Computed values

crystal & space group & system & functional & result \\
\hline
CaBi$_{2}$O$_{4}$ & C2/m & - & r2SCAN+rVV10 & formation energy -1.9 eV per atom \\
TiNb2C2 & C2/m & (10-1) surface & r2SCAN & surface energy 2.1 J/m² \\